Simulation summary

crystal & system & functional & remark & result \\
\hline
P–Ar pair (neutral atoms, isolated) & most stable electronic state found, E = 0 for the dissociated atoms & scalar-relativistic Hartree-Fock & not checked against measurements & interatomic potential energy U(r) at r = 1.6 Å 8.928 eV; interatomic potential energy U(r) at r = 1.8 Å 5.342 eV; interatomic potential energy U(r) at r = 2 Å 3.761 eV; interatomic potential energy U(r) at r = 2.2 Å 2.777 eV; interatomic potential energy U(r) at r = 2.4 Å 1.652 eV; interatomic potential energy U(r) at r = 2.6 Å 0.965 eV \\
otherwise hydrogen-terminated Ge(110) surface & reaction CH3* + H* → CH4(g) (recombinative desorption) at two bonded surface atoms (Ge-CH3 and Sn-H), surface supercell of 1.36 nm² & RPBE//r2SCAN+rVV10 & not checked against measurements; the surface rearranged as it relaxed & energy of reaction to the separated products -0.24 eV; reaction energy to the adsorbed products, before desorption -0.11 eV; desorption energy of the gas-phase product -0.14 eV \\